Simulation summary

[r2SCAN] monoclinic AgAl3 (space group C2/m), started as P-1 (remark: doubtful: it includes the strain energy of another functional's geometry): formation energy = 0.02 eV atom⁻¹
[PET-OMat-S (machine-learned potential)] rhombohedral InGaSbP (space group R3m): formation energy = -0.14 eV atom⁻¹
[vdW-DF-C09] NbWS4 (space group Cm), +1.6% uniaxial strain along [001]: electronic DOS in a window of about ±0.2 eV centered on the Fermi energy = 0.454 states/eV per atom
[PBEsol+U] tetragonal Hf2ZrSiO8 (space group I-4m2): electron band mass = 0.59 m_e
[PBE+D3(BJ)] monoclinic Ge2SiN4 (space group Pm), -1% uniaxial strain along [010]: electron band mass = 0.36 m_e
[rev-vdW-DF2] cubic MnTe2 (space group Pa-3), +3% biaxial strain in the (110) plane: net magnetic moment μ = 1.08 Bohr magnetons per atom
[PBEsol] monoclinic HfTiSe4 (space group P21/m), P21/m order with 25% unlike pairs (remark: doubtful: it includes the strain energy of another functional's geometry): energy per atom referenced to the P21/m-ordered phase with 50% unlike pairs = -5.354 meV/atom
[PBEsol] orthorhombic MgSnH3 (space group Cmcm), at 8 GPa: longest Sn–X distance (X = first-shell neighbor) = 2.380 Å, volume change = -14.13 %
[PBE] tetragonal In2PN (space group P4/mmm): electronic DOS in a window of about ±0.2 eV centered on the Fermi energy = 0.425 states/eV per atom, mean Fermi velocity ⟨vF⟩ = 4.683 10⁵ m/s
[PBEsol] orthorhombic Al4PAs3 (space group Pmm2), +3% biaxial strain in the (001) plane: E_strain = 12.96 meV/atom, half-trace of the in-plane stress tensor (compression negative) = 3.039 GPa
[PBE] PbMgO2 (space group P4/nmm): formation energy = -1.60 eV atom⁻¹
[r2SCAN] CoPd5Br2, nanosheet: E_vac − EF = 5.26 eV
[HSE06@PBE] trigonal GaAlAs2 (space group P3m1), +2% biaxial strain in the (0001) plane: theoretical band-gap energy = 1.09 eV
[GLLB-SC] orthorhombic HfTi3O8 (space group Immm), +2.25% biaxial strain in the (001) plane: hole effective mass (harmonic mean over directions) = 2.427 m_e
[PBE+D3(BJ)] Janus SnSSe (space group P3m1), +2.4% biaxial strain in the (0001) plane, other dimensions held: average nearest-neighbor distance = 2.672 Å, min. Sn–1NN distance = 2.645 Å, longest Sn–X distance (X = first-shell neighbor) = 2.725 Å
[MACE-MPA-0 (machine-learned potential)] cubic NbMg (space group Pm-3m) (remark: without LO-TO splitting): maximum zone-center phonon frequency (no LO-TO splitting) = 295 cm^-1
[PBEsol] bridgmanite (MgSiO3) (space group Pnma): energy relative to the C2/m phase = -59.96 meV/atom
[PBE] tetragonal TiVO4 (space group I-4m2), +6.75% shear strain between [110] and [001]: average nearest-neighbor distance = 1.901 Å, min. Ti–1NN distance = 1.924 Å, longest Ti–X distance (X = first-shell neighbor) = 2.024 Å
[PBEsol] tetragonal Ba2PbSnO6 (space group P4/mmm): average volume per atom = 15.0 Å³/atom
[WC] SnSiGe2 (space group Cm): formation energy = 0.05 eV atom⁻¹
[LDA] rhombohedral Al2NP (space group R3m): Voigt–Reuss–Hill shear modulus = 59.87 GPa, Hill Young's modulus EH = 153.2 GPa, c11 = 192.6 GPa, c12 = 64.54 GPa, c13 = 65.27 GPa, c33 = 281.7 GPa
[PBE] RuAl2 (space group P-3m1) (remark: doubtful: differences from other cells or methods may come from unequal k-meshes, smearings or other settings; without LO-TO splitting): maximum zone-center phonon frequency (no LO-TO splitting) = 339 cm^-1
[PET-OMat-S (machine-learned potential)] HfTe2, sheet, +1% biaxial strain in its plane: E_strain = 1.245 meV/atom, avg. in-plane σ2D (tension > 0) = 0.436 N/m
[MACE-MPA-0 (machine-learned potential)] hexagonal Co2AgAu (space group P-6m2): average volume per atom = 14.8 Å³/atom